{"formula": "C4F6", "sg": "R-3m, No. 166", "xc": "r2SCAN+D3(BJ)", "remark": "doubtful", "me* [m0]": 8.45}
{"formula": "Mg2GeO4", "sg": "Fd-3m", "case": "at 5 GPa", "xc": "GGA-PBEsol", "me* [m0]": 0.33}
{"formula": "SeOI2", "sg": "P21/m, No. 11", "case": "in the SOI2 lattice", "xc": "r2SCAN+D3(BJ)", "remark": "doubtful", "me* [m0]": 0.82}
{"formula": "ZrPtS3Se", "sg": "Pm, No. 6", "xc": "DFT-LDA", "me* [m0]": 0.44}
{"formula": "Cd6TiO8", "sg": "Fm-3m, No. 225", "case": "2 GPa", "xc": "HSE", "me* [m0]": 0.24}
{"formula": "BTe", "sg": "Fmm2, No. 42", "case": "+2.25% shear, axes [010] and [100]", "xc": "GLLB-SC", "remark": "doubtful", "me* [m0]": 0.30}
{"formula": "MgBeZn4S6", "sg": "Cm, No. 8", "xc": "GGA-PBEsol", "me* [m0]": 0.22}
{"formula": "ZnCdSe4", "sg": "P21/c", "case": "+6.75% shear strain between [001] and [010]", "xc": "r²SCAN", "remark": "doubtful", "me* [m0]": 0.53}